Relaxed structures from a DFT study of these cases:
- a regular Si-Si bond with added F near the interface of SiO2 on Si0.75Ge0.25(001) strained to Si
- a regular Si-Si bond near the interface of SiO2 on Si0.75Ge0.25(001) strained to Si

They can include metastable forms and reference structures, such as a clean host or a free molecule. Learned potentials proposed many of the starting structures, and made any amorphous part.

A periodic cell (FGe20H6O69Si113, net moment 1 μB), relaxed in HSE06:
209
Lattice="10.8886 0 0 0 10.8886 0 0.5327 0.1803 30.2467" pbc="T T T"
O 2.813 8.196 0.167
O 8.318 2.718 0.272
Si 1.653 7.103 0.599
Si 3.93 9.321 0.637
Si 1.274 1.294 0.72
Si 4.413 4.122 0.651
Si 7.246 1.572 0.778
Si 9.431 3.789 0.85
Si 7.457 7.386 0.774
Si 9.147 9.114 0.753
Si 2.816 5.423 1.844
Si 5.58 8.209 1.943
Si 2.812 0.036 1.97
Si 8.315 5.532 1.98
Si 0.095 8.204 1.968
Si 5.68 2.771 2.065
Si 8.291 10.855 2.098
Si 0.045 2.622 2.181
Si 4.206 1.402 3.318
Si 1.505 4.08 3.313
Si 4.202 6.781 3.252
Si 1.468 9.551 3.341
Si 6.997 4.154 3.399
Si 9.699 6.812 3.375
Si 6.852 9.555 3.402
Si 9.612 1.285 3.513
Si 2.87 8.173 4.643
Si 2.875 2.763 4.697
Ge 5.528 5.45 4.733
Si 8.297 8.194 4.7
Si 8.311 2.76 4.77
Ge 0.142 5.415 4.751
Ge 0.122 10.824 4.826
Ge 5.504 10.913 4.778
Ge 1.519 1.398 6.13
Si 4.188 4.078 6.141
Ge 1.538 6.836 6.119
Ge 6.942 6.842 6.125
Si 4.153 9.498 6.124
Ge 6.93 1.412 6.162
Si 9.662 4.061 6.164
Si 9.611 9.483 6.176
Si 11.014 2.724 7.533
Si 5.545 2.76 7.53
Si 2.871 5.444 7.522
Si 8.3 5.432 7.495
Si 5.542 8.192 7.505
Si 11.004 8.159 7.511
Si 2.84 10.87 7.505
Si 8.297 10.89 7.527
Si 4.18 1.375 8.835
Si 9.641 6.799 8.846
Si 9.643 1.374 8.896
Si 1.509 4.067 8.863
Si 6.949 4.087 8.872
Si 4.206 6.827 8.886
Si 1.482 9.513 8.866
Si 6.923 9.529 8.859
Si 2.875 2.73 10.227
Ge 10.995 5.414 10.222
Si 2.854 8.194 10.248
Si 8.289 8.16 10.194
Ge 5.527 10.899 10.217
Si 8.303 2.758 10.258
Ge 5.577 5.441 10.267
Ge 10.991 10.85 10.271
Ge 1.538 1.358 11.644
Ge 6.895 1.403 11.637
Si 4.208 4.058 11.64
Ge 1.494 6.794 11.634
Si 4.195 9.545 11.641
Si 9.591 9.461 11.622
Si 9.645 4.098 11.664
Ge 6.973 6.836 11.684
Si 8.216 10.821 12.94
Si 11.034 2.741 12.966
Si 2.9 5.428 13.002
Si 10.935 8.106 12.995
Si 5.565 8.233 13.007
Si 5.545 2.77 13.076
Si 8.343 5.463 13.093
Si 2.895 10.881 13.068
Si 9.586 1.34 14.155
Si 1.542 4.054 14.328
Si 4.227 6.864 14.33
Si 1.462 9.43 14.263
Si 6.951 4.125 14.423
Si 6.905 9.537 14.433
Si 4.233 1.381 14.466
Si 9.652 6.827 14.534
Si 10.696 10.596 15.352
Si 8.32 2.64 15.62
Si 2.753 8.096 15.684
Si 2.948 2.833 15.796
Ge 11.071 5.35 15.783
Ge 5.676 5.643 15.771
Si 8.257 8.247 15.869
Ge 5.571 10.889 15.901
O 0.332 0.315 16.764
Si 10.029 3.538 16.904
O 2.129 2.126 17.044
Si 4.137 4.441 17.003
Si 3.886 9.587 17.033
Si 7.302 1.174 17.127
Si 1.788 6.471 17.12
Si 0.594 1.771 17.422
Ge 6.779 7.092 17.448
O 8.484 0.138 17.633
O 2.98 5.454 17.576
Si 8.887 9.456 17.741
H 2.938 10.534 17.671
H 9.579 3.945 18.249
O 4.976 3.873 18.273
O 10.333 8.935 18.269
O 6.817 2.012 18.433
O 1.149 7.004 18.516
Si 5.193 8.541 18.602
O 0.406 1.52 18.987
F 8.042 9.016 19.05
Si 6.276 3.385 19.09
O 7.482 4.474 19.145
O 9.525 6.462 19.106
Si 10.692 7.606 19.159
Si 7.951 6.036 19.342
O 5.646 9.899 19.424
O 4.655 7.509 19.763
Si 10.885 1.26 20.501
O 5.756 3.093 20.574
O 9.276 1.117 20.73
O 11.019 8.091 20.662
O 7.737 6.333 20.939
Si 5.529 10.389 20.963
O 0.651 10.734 20.966
O 4.586 0.791 21.123
O 0.538 2.535 21.297
O 3.178 2.958 21.274
Si 4.505 7.64 21.376
Si 4.652 2.361 21.492
O 6.988 10.789 21.5
Si 10.899 9.396 21.612
Si 8.527 0.175 21.826
O 1.523 4.914 21.813
O 2.997 7.208 21.752
O 4.849 9.17 21.793
O 9.321 9.656 21.877
Si 1.761 3.303 21.991
O 5.516 6.673 22.171
Si 7.018 6.129 22.38
Si 2.309 6.052 22.645
O 6.993 4.573 22.848
O 5.181 2.596 23.003
O 0.765 9.131 23.003
O 8.647 0.897 23.257
O 3.49 5.259 23.41
O 1.708 2.779 23.508
O 7.713 6.98 23.574
Si 6.211 3.536 23.824
O 1.362 6.707 23.766
H 2.182 3.241 24.203
Si 0.653 8.082 24.219
O 10.011 7.756 24.518
O 7.21 2.577 24.648
Si 8.072 1.213 24.718
O 5.385 4.398 24.918
Si 3.958 5.137 24.937
Si 8.563 7.236 24.927
O 7.16 10.838 25.198
O 1.334 8.695 25.526
O 2.803 4.218 25.617
O 4.067 6.594 25.599
O 9.336 1.468 25.694
O 8.694 5.837 25.747
O 7.925 8.387 25.882
O 5.42 8.86 26.001
H 2.846 10.631 26.125
Si 6.869 9.578 26.177
O 0.76 2.716 26.419
Si 4.533 7.686 26.695
Si 2.139 9.475 26.685
Si 10.146 2.252 26.846
Si 2.038 3.58 26.888
O 9.335 3.621 27.187
Si 8.953 5.199 27.211
O 3.221 8.414 27.303
O 3.106 2.625 27.627
O 5.275 4.172 27.677
O 6.927 10.192 27.682
O 1.624 4.799 27.848
O 5.386 6.855 27.805
O 1.092 9.995 27.804
O 10.173 6.03 27.913
O 5.371 1.465 27.991
O 10.308 1.192 28.068
O 7.592 5.375 28.057
Si 4.567 2.834 28.277
Si 6.015 5.462 28.349
Si 6.15 0.249 28.739
Si 0.56 5.55 28.795
Si 10.999 10.801 28.798
O 9.911 9.768 29.424
O 1.357 6.752 29.522
H 7.718 7.32 29.587
O 5.096 10.216 29.552
O 7.21 0.953 29.724
O 4.427 3.131 29.862
O 10.889 4.487 29.862
H 2.374 2.42 30.007
O 5.777 5.372 29.955
O 0.918 0.409 30.099

A periodic cell (FGe20H6O69Si113, charge -1), relaxed in HSE06:
209
Lattice="10.8886 0 0 0 10.8886 0 0.5327 0.1803 30.2467" pbc="T T T"
O 2.828 8.209 0.154
O 8.33 2.737 0.267
Si 1.667 7.119 0.594
Si 3.942 9.334 0.635
Si 1.281 1.298 0.711
Si 4.423 4.137 0.663
Si 7.259 1.589 0.772
Si 7.474 7.395 0.776
Si 9.164 9.119 0.759
Si 9.441 3.8 0.866
Si 2.83 5.442 1.845
Si 5.597 8.225 1.937
Si 2.828 0.052 1.963
Si 8.333 5.547 1.988
Si 0.118 8.221 1.967
Si 5.702 2.79 2.065
Si 8.311 10.874 2.087
Si 0.063 2.629 2.181
Si 4.224 6.799 3.249
Si 4.228 1.419 3.308
Si 1.525 4.093 3.306
Si 1.492 9.567 3.34
Si 7.019 4.169 3.405
Si 9.728 6.828 3.37
Si 6.875 9.575 3.39
Si 9.631 1.297 3.512
Si 2.9 8.194 4.641
Si 2.905 2.786 4.686
Ge 0.173 5.435 4.746
Ge 5.557 5.476 4.733
Si 8.333 8.224 4.682
Ge 5.533 0.047 4.767
Si 8.34 2.779 4.771
Ge 0.15 10.845 4.823
Ge 1.552 1.423 6.116
Si 4.219 4.099 6.134
Ge 1.571 6.855 6.114
Ge 6.986 6.877 6.105
Si 4.189 9.523 6.116
Ge 6.958 1.43 6.157
Si 9.696 4.084 6.157
Si 9.644 9.504 6.171
Si 0.169 2.754 7.521
Si 5.581 2.786 7.522
Si 2.909 5.468 7.517
Si 8.346 5.474 7.476
Si 0.155 8.185 7.505
Si 5.595 8.226 7.488
Si 2.879 10.903 7.489
Si 8.332 10.914 7.52
Si 4.214 1.403 8.828
Si 6.991 4.135 8.838
Si 9.69 6.825 8.846
Si 1.531 9.542 8.848
Si 9.684 1.405 8.873
Si 1.551 4.091 8.86
Si 4.269 6.853 8.855
Si 6.964 9.558 8.863
Si 2.918 2.758 10.231
Si 8.362 2.828 10.209
Ge 11.059 5.45 10.225
Si 2.942 8.235 10.205
Si 8.333 8.18 10.193
Ge 5.569 10.944 10.215
Ge 11.03 10.877 10.243
Ge 5.619 5.465 10.253
Ge 1.571 1.378 11.628
Ge 6.934 1.515 11.576
Si 4.257 4.09 11.645
Ge 1.617 6.83 11.589
Si 9.642 9.492 11.602
Si 4.256 9.57 11.64
Si 9.695 4.133 11.655
Ge 7.017 6.843 11.681
Si 8.246 10.925 12.83
Si 11.051 8.127 12.914
Si 11.079 2.773 12.955
Si 2.985 5.474 13.02
Si 5.634 8.254 13.009
Si 2.928 10.898 13.047
Si 5.604 2.83 13.092
Si 8.389 5.476 13.1
Si 9.626 1.365 14.112
Si 1.595 4.088 14.312
Si 1.505 9.464 14.257
Si 7.014 9.623 14.323
Si 4.266 1.401 14.426
Si 4.318 6.896 14.389
Si 9.76 6.876 14.423
Si 7.011 4.158 14.501
Si 10.602 10.507 15.288
Si 8.918 8.828 15.439
Si 8.326 2.553 15.649
Si 2.757 8.092 15.692
Si 2.98 2.837 15.777
Ge 11.077 5.348 15.756
Ge 5.566 10.855 15.825
Ge 5.827 5.771 15.903
O 11.042 0.248 16.741
O 2.097 2.027 16.92
Si 10.039 3.507 16.875
Si 4.2 4.47 17.019
Si 3.926 9.56 17.027
Si 7.249 1.032 17.14
Si 1.779 6.449 17.13
Si 0.562 1.69 17.352
O 3.002 5.453 17.564
H 2.997 10.545 17.64
O 8.182 10.695 17.653
Ge 6.854 7.214 17.766
Si 8.509 9.052 17.786
O 10.07 8.574 18.13
H 9.599 3.923 18.22
O 4.969 3.838 18.308
O 6.79 1.942 18.417
O 1.116 6.914 18.54
Si 5.106 8.499 18.714
O 0.432 1.467 18.94
Si 6.255 3.293 19.117
O 7.462 4.369 19.247
Si 10.601 7.443 19.152
O 9.539 6.207 19.267
F 8.103 9.011 19.413
Si 7.935 5.924 19.488
O 5.56 9.863 19.528
O 4.383 7.561 19.855
Si 10.872 1.205 20.446
O 5.719 2.956 20.592
O 10.937 8.062 20.614
O 9.262 1.075 20.697
O 0.626 10.681 20.937
O 7.758 6.234 21.086
Si 5.497 10.337 21.066
O 4.51 0.706 21.259
O 0.518 2.48 21.26
O 3.147 2.917 21.303
Si 4.606 2.288 21.54
Si 4.415 7.619 21.466
Si 10.858 9.346 21.581
O 6.957 10.793 21.561
Si 8.513 0.168 21.823
O 1.484 4.874 21.826
O 2.917 7.223 21.918
O 4.877 9.105 21.931
O 9.311 9.659 21.948
Si 1.713 3.258 21.983
O 5.438 6.576 22.153
Si 6.939 6.071 22.456
Si 2.232 6.001 22.706
O 6.938 4.518 22.928
O 0.753 9.039 22.96
O 5.121 2.557 23.054
O 8.637 0.945 23.238
O 3.428 5.204 23.447
O 1.628 2.744 23.509
O 7.553 6.951 23.678
O 1.249 6.609 23.831
Si 6.153 3.478 23.882
H 2.112 3.207 24.196
Si 0.576 8.031 24.198
O 9.912 7.766 24.461
Si 8.066 1.191 24.711
O 7.149 2.52 24.711
O 5.331 4.348 24.974
Si 3.918 5.107 24.964
Si 8.503 7.214 24.955
O 7.195 10.779 25.175
O 1.238 8.65 25.522
O 2.761 4.202 25.647
O 4.053 6.577 25.599
O 9.324 1.463 25.697
O 8.71 5.813 25.757
O 7.904 8.341 25.964
O 5.404 8.861 26.007
H 2.783 10.588 26.023
Si 6.863 9.56 26.188
O 0.738 2.702 26.456
Si 2.085 9.452 26.633
Si 4.508 7.684 26.683
Si 10.117 2.241 26.861
Si 2.013 3.568 26.921
O 9.312 3.61 27.215
Si 8.943 5.191 27.228
O 3.182 8.41 27.261
O 3.089 2.621 27.66
O 5.246 4.189 27.694
O 6.918 10.213 27.676
O 5.355 6.868 27.811
O 1.079 10.011 27.773
O 1.613 4.799 27.87
O 10.157 6.024 27.938
O 5.368 1.486 27.995
O 10.272 1.181 28.082
O 7.571 5.386 28.053
Si 4.554 2.846 28.295
Si 5.995 5.479 28.353
Si 6.152 0.27 28.737
Si 0.557 5.562 28.811
Si 10.998 10.798 28.792
O 9.926 9.754 29.423
O 1.359 6.772 29.52
O 5.101 10.234 29.55
H 7.744 7.327 29.588
O 7.217 0.973 29.717
O 4.432 3.14 29.881
O 10.906 4.503 29.888
H 2.374 2.43 30
O 5.775 5.391 29.96
O 0.934 0.412 30.08

A periodic cell (FGe20H6O69Si113, net moment 1 μB), relaxed in HSE06:
209
Lattice="10.8886 0 0 0 10.8886 0 0.5327 0.1803 30.2467" pbc="T T T"
O 2.814 8.171 0.173
O 8.33 2.687 0.271
Si 1.659 7.078 0.617
Si 3.928 9.295 0.648
Si 1.272 1.258 0.742
Si 4.397 4.098 0.675
Si 9.134 9.077 0.741
Si 7.248 1.554 0.791
Si 9.446 3.754 0.85
Si 7.449 7.35 0.766
Si 2.805 5.395 1.863
Si 5.574 8.172 1.938
Si 8.311 5.492 1.963
Si 0.078 8.169 1.963
Si 2.808 10.887 1.982
Si 5.669 2.734 2.069
Si 8.283 10.815 2.091
Si 0.05 2.595 2.193
Si 4.2 1.361 3.322
Si 1.498 4.047 3.325
Si 4.196 6.749 3.251
Si 1.454 9.508 3.337
Si 6.994 4.115 3.388
Si 9.686 6.767 3.364
Si 6.842 9.512 3.396
Si 9.607 1.241 3.503
Si 2.85 8.125 4.633
Si 2.861 2.715 4.692
Ge 5.514 5.401 4.715
Si 8.271 8.134 4.681
Si 8.294 2.707 4.753
Ge 0.116 5.367 4.75
Ge 0.102 10.772 4.82
Ge 5.486 10.858 4.775
Ge 1.502 1.344 6.12
Ge 6.915 1.358 6.15
Si 4.176 4.03 6.122
Ge 1.517 6.788 6.109
Ge 6.917 6.781 6.117
Si 4.128 9.441 6.115
Si 9.582 9.417 6.147
Si 9.638 3.998 6.153
Si 5.518 2.703 7.505
Si 10.981 2.655 7.516
Si 2.846 5.381 7.497
Si 8.261 5.351 7.479
Si 5.501 8.118 7.489
Si 10.959 8.096 7.486
Si 2.81 10.803 7.489
Si 8.266 10.806 7.498
Si 4.152 1.318 8.799
Si 1.488 3.999 8.825
Si 9.596 6.727 8.81
Si 1.433 9.449 8.833
Si 6.891 9.444 8.828
Si 9.612 1.282 8.858
Si 6.921 3.999 8.865
Si 4.156 6.765 8.874
Si 8.258 2.615 10.218
Si 2.841 2.658 10.183
Ge 10.943 5.322 10.159
Ge 5.532 5.364 10.235
Si 2.764 8.12 10.209
Si 8.253 8.077 10.159
Ge 5.48 10.814 10.158
Ge 10.953 10.776 10.259
Ge 6.866 1.244 11.622
Ge 1.507 1.306 11.621
Si 9.635 3.94 11.571
Si 4.169 3.965 11.597
Ge 1.39 6.718 11.596
Ge 6.936 6.759 11.649
Si 9.553 9.367 11.597
Si 4.087 9.511 11.559
Si 2.795 5.32 12.896
Si 8.315 5.266 12.942
Si 5.449 8.192 12.866
Si 5.484 2.619 12.99
Si 11.001 2.659 12.965
Si 10.815 7.995 13.001
Si 8.165 10.637 12.96
Si 2.844 10.83 13.052
Si 9.52 1.238 14.127
Si 4.119 6.786 14.122
Si 1.421 9.324 14.211
Si 6.925 3.937 14.265
Si 1.513 4.006 14.332
Si 6.776 9.347 14.411
Si 4.192 1.338 14.477
Si 9.503 6.609 14.454
Si 10.837 10.677 15.325
Ge 5.776 5.679 15.39
Si 8.34 2.586 15.596
Si 7.506 7.366 15.55
Si 2.81 8.073 15.589
Si 3.043 2.939 15.806
Ge 11.061 5.348 15.785
Ge 5.594 10.867 15.89
F 9.657 9.534 16.225
O 0.573 0.436 16.648
Si 10.041 3.525 16.895
Si 4.28 4.666 16.936
Si 3.95 9.524 17
O 2.245 2.333 17.142
Si 1.806 6.565 17.053
Si 7.288 1.224 17.168
Si 0.718 1.863 17.426
O 3.055 5.602 17.508
H 2.963 10.406 17.681
O 8.396 0.159 17.832
Si 8.893 9.518 17.809
Ge 7.352 7.774 17.905
H 9.536 3.892 18.235
O 5.105 4.159 18.239
O 6.86 2.218 18.39
O 1.202 7.258 18.41
Si 5.315 8.698 18.664
O 10.186 9.091 18.665
O 0.463 1.428 18.945
Si 6.368 3.606 19.064
O 7.558 4.727 19.145
O 9.786 6.471 19.342
Si 10.838 7.716 19.305
O 5.705 10.092 19.447
Si 8.178 6.194 19.53
O 4.801 7.642 19.81
Si 10.998 1.355 20.497
O 5.848 3.277 20.545
O 9.397 1.238 20.784
O 0.42 8.201 20.77
Si 5.619 10.543 20.997
O 4.692 0.952 21.141
O 0.662 2.719 21.12
O 7.94 6.406 21.121
O 0.786 10.885 21.088
O 3.284 3.124 21.226
Si 4.638 7.769 21.423
Si 4.752 2.53 21.467
O 7.108 10.897 21.48
Si 11.042 9.519 21.686
Si 8.643 0.258 21.841
O 1.63 5.075 21.766
O 3.132 7.343 21.799
O 4.971 9.307 21.826
O 9.432 9.728 21.804
Si 1.848 3.46 21.907
O 5.641 6.786 22.205
Si 7.119 6.223 22.507
Si 2.413 6.176 22.653
O 5.256 2.729 22.984
O 7.082 4.669 22.964
O 0.792 9.275 23.135
O 8.732 0.905 23.303
O 1.721 2.889 23.402
O 3.562 5.342 23.427
O 7.759 7.094 23.703
O 1.443 6.818 23.756
Si 6.272 3.602 23.882
H 2.163 3.314 24.142
Si 0.723 8.154 24.292
O 10.097 7.771 24.608
Si 8.101 1.215 24.749
O 7.244 2.584 24.664
O 5.411 4.428 24.973
Si 3.978 5.161 24.968
Si 8.643 7.288 25.042
O 7.18 10.836 25.197
O 2.803 4.219 25.581
O 1.425 8.719 25.604
O 9.343 1.453 25.748
O 4.059 6.598 25.669
O 8.729 5.861 25.811
O 8.034 8.446 25.997
O 5.495 8.817 25.993
Si 6.91 9.592 26.209
H 2.904 10.679 26.207
O 0.772 2.703 26.39
Si 4.586 7.69 26.738
Si 2.215 9.512 26.765
Si 10.174 2.244 26.878
Si 2.04 3.581 26.862
O 9.373 3.618 27.214
Si 8.972 5.191 27.266
O 3.314 8.463 27.367
O 3.105 2.633 27.605
O 5.267 4.174 27.699
O 6.917 10.221 27.697
O 1.61 4.801 27.81
O 5.438 6.853 27.839
O 1.151 10.006 27.874
O 5.349 1.467 28.008
O 10.17 6.032 27.979
O 10.358 1.191 28.098
O 7.601 5.325 28.095
Si 4.549 2.838 28.291
Si 6.027 5.444 28.387
Si 6.13 0.258 28.762
Si 0.578 5.525 28.815
Si 11.007 10.783 28.841
O 9.901 9.736 29.406
O 1.39 6.718 29.528
H 7.701 7.296 29.579
O 5.085 10.209 29.565
O 7.2 0.957 29.729
O 4.383 3.133 29.87
O 10.928 4.436 29.866
H 2.354 2.333 29.971
O 5.776 5.347 29.987
O 0.866 0.364 30.184

A periodic cell (Ge20H6O69Si113), relaxed in r2SCAN:
208
Lattice="10.8886 0 0 0 10.8886 0 0.5327 0.1803 30.2467" pbc="T T T"
O 8.316 2.656 0.243
O 2.789 8.149 0.158
Si 1.634 7.053 0.597
Si 3.906 9.275 0.629
Si 1.247 1.234 0.727
Si 4.362 4.069 0.655
Si 7.418 7.324 0.728
Si 9.102 9.053 0.708
Si 7.226 1.529 0.765
Si 9.434 3.728 0.819
Si 2.772 5.364 1.849
Si 8.287 5.466 1.93
Si 0.048 8.146 1.941
Si 5.549 8.143 1.92
Si 5.644 2.709 2.049
Si 2.788 10.867 1.97
Si 8.254 10.786 2.073
Si 10.911 2.568 2.183
Si 4.169 6.717 3.239
Si 4.179 1.336 3.315
Si 1.467 4.02 3.321
Si 9.656 6.74 3.348
Si 1.422 9.485 3.323
Si 6.969 4.09 3.37
Si 6.814 9.485 3.387
Si 9.579 1.208 3.492
Si 2.819 8.096 4.626
Si 2.831 2.684 4.694
Si 8.264 2.676 4.747
Ge 0.084 5.343 4.745
Ge 5.487 5.369 4.708
Si 8.242 8.103 4.683
Ge 10.959 10.739 4.817
Ge 5.46 10.83 4.77
Ge 1.469 1.31 6.117
Ge 6.885 1.328 6.148
Si 4.149 4.001 6.125
Si 9.609 3.97 6.148
Ge 6.885 6.748 6.114
Ge 1.485 6.759 6.106
Si 4.099 9.414 6.11
Si 9.552 9.386 6.157
Si 10.952 2.622 7.519
Si 5.492 2.668 7.515
Si 8.231 5.323 7.483
Si 2.813 5.354 7.503
Si 5.473 8.088 7.49
Si 10.936 8.061 7.501
Si 2.778 10.776 7.495
Si 8.23 10.781 7.51
Si 4.122 1.282 8.817
Si 1.454 3.967 8.838
Si 9.574 6.682 8.829
Si 6.845 9.421 8.846
Si 9.585 1.247 8.876
Si 6.892 3.973 8.879
Si 4.13 6.734 8.884
Si 1.401 9.424 8.853
Si 2.805 2.623 10.212
Si 8.23 2.586 10.248
Ge 10.914 5.274 10.198
Si 2.74 8.091 10.236
Si 8.227 8.053 10.171
Ge 5.433 10.781 10.202
Ge 5.507 5.339 10.253
Ge 10.932 10.755 10.289
Ge 6.829 1.217 11.643
Si 4.141 3.942 11.617
Si 9.613 3.888 11.627
Ge 1.365 6.683 11.61
Si 9.525 9.343 11.617
Si 4.038 9.482 11.621
Ge 1.479 1.275 11.67
Ge 6.913 6.734 11.656
Si 2.77 5.303 12.93
Si 5.442 8.168 12.899
Si 5.457 2.592 13.029
Si 8.291 5.25 12.968
Si 10.808 7.964 13.019
Si 8.145 10.638 12.986
Si 10.971 2.584 13.06
Si 2.76 10.792 13.148
Si 4.109 6.763 14.157
Si 9.528 1.115 14.251
Si 6.9 3.928 14.296
Si 1.279 9.319 14.334
Si 1.491 3.991 14.381
Si 6.766 9.347 14.435
Si 4.17 1.304 14.531
Si 9.502 6.587 14.476
Ge 5.799 5.697 15.434
Si 8.334 2.579 15.614
Si 7.527 7.38 15.578
Si 2.791 8.073 15.604
Si 10.618 10.47 15.664
Ge 11.059 5.356 15.848
Si 3.061 2.951 15.858
Ge 5.614 10.873 15.944
O 0.775 0.53 16.512
Si 10.046 3.508 16.924
Si 4.314 4.674 16.97
Si 3.978 9.489 17.024
Si 1.838 6.57 17.099
Si 7.338 1.24 17.229
O 2.287 2.442 17.249
Si 0.768 1.868 17.417
O 3.081 5.595 17.544
Si 9.192 9.65 17.528
H 3.004 10.355 17.748
O 8.46 0.208 17.868
Ge 7.539 7.94 17.866
H 9.554 3.852 18.276
O 5.128 4.154 18.269
O 6.912 2.247 18.447
O 1.287 7.264 18.471
Si 5.452 8.735 18.64
O 10.309 9.149 18.632
O 0.438 1.334 18.895
Si 6.43 3.66 19.079
O 7.593 4.812 19.087
O 9.847 6.523 19.346
Si 10.896 7.778 19.308
O 5.73 10.17 19.404
Si 8.226 6.28 19.486
O 5.003 7.66 19.81
Si 11.02 1.395 20.462
O 5.938 3.366 20.581
O 9.424 1.337 20.795
O 0.45 8.254 20.793
O 0.738 2.792 20.963
Si 5.633 10.629 20.951
O 4.701 1.039 21.089
O 7.95 6.45 21.084
O 0.796 10.951 21.128
O 3.349 3.241 21.182
Si 4.798 2.612 21.448
Si 4.73 7.827 21.408
O 7.108 0.127 21.453
O 1.657 5.157 21.692
O 3.211 7.386 21.73
Si 11.03 9.576 21.689
Si 8.65 0.332 21.812
Si 1.88 3.538 21.811
O 5.001 9.386 21.788
O 9.414 9.787 21.75
O 5.7 6.877 22.277
Si 7.18 6.272 22.497
Si 2.459 6.239 22.586
O 5.273 2.778 22.984
O 7.122 4.72 22.974
O 0.714 9.339 23.169
O 8.74 0.938 23.3
O 1.7 2.945 23.297
O 3.578 5.378 23.386
O 1.497 6.895 23.69
O 7.894 7.132 23.665
Si 6.296 3.652 23.88
H 2.158 3.336 24.048
Si 0.768 8.194 24.299
Si 8.086 1.229 24.737
O 7.252 2.618 24.675
O 10.196 7.734 24.754
Si 3.97 5.18 24.933
O 5.425 4.484 24.966
Si 8.694 7.295 25.058
O 7.15 10.848 25.167
O 2.805 4.206 25.531
O 1.55 8.777 25.562
O 4.002 6.603 25.675
O 9.316 1.423 25.767
O 8.685 5.856 25.82
O 5.497 8.794 25.948
O 8.051 8.466 25.98
Si 6.902 9.59 26.172
O 0.759 2.688 26.334
H 2.959 10.738 26.315
Si 4.587 7.686 26.724
Si 2.025 3.574 26.805
Si 2.263 9.539 26.788
Si 10.171 2.232 26.863
O 9.378 3.608 27.211
Si 8.949 5.174 27.265
O 3.351 8.481 27.403
O 3.073 2.621 27.574
O 5.233 4.161 27.68
O 6.895 10.204 27.671
O 1.581 4.795 27.754
O 5.454 6.841 27.812
O 1.145 9.975 27.875
O 5.321 1.448 27.979
O 10.139 6.028 27.987
O 10.382 1.196 28.101
O 7.585 5.271 28.115
Si 4.517 2.819 28.262
Si 6.006 5.422 28.372
Si 6.105 0.238 28.732
Si 0.563 5.503 28.785
Si 10.997 10.764 28.831
O 9.869 9.725 29.377
O 1.379 6.697 29.5
H 7.661 7.279 29.541
O 5.061 10.191 29.545
O 7.179 0.937 29.701
O 4.355 3.099 29.85
O 10.932 4.399 29.839
H 2.301 2.307 29.937
O 5.733 5.332 29.974
O 0.841 0.317 30.198
